Computed values

With r²SCAN, we obtain for a complex of substitutional N on the O site and substitutional N on the O site (N_O–N_O) in baddeleyite-type hafnium oxide (3-fold Hf-coordinated O site (mean distance 2.08 Å) and 3-fold Hf-coordinated O site (mean distance 2.08 Å), total magnetic moment 1 μB for q = +3 and 2 μB for q = +2, metastable configuration for q = +3) (remark: it has rearranged away from the named sites; the spin is unsure; the host also self-traps holes; from an extrapolated curve; such barriers missed their lab check, and real ones can be far lower) a classical capture barrier from the configuration-coordinate curves (hole capture at charge +2) of 0.00 eV.

Calculations on the band of the antisymmetric C-H stretch of CH3 bonded to Al (6 modes per cell) at the reacting site after the step O-SiMe3* + [AlMe2(OiPr)]2 → O-Al2Me3(OiPr)2* + SiMe4 (earlier: SiMe3(NMe2) binds at O-H and loses NMe2 as HNMe2) on α-cristobalite SiO2(101) with 4.9 single silanols per nm² (1.6 nm² cell) with r2SCAN+rVV10 (remark: not checked against measurements; the product may have lower forms) yield an infrared intensity (per cell, field normal to the surface) of 16 km/mol.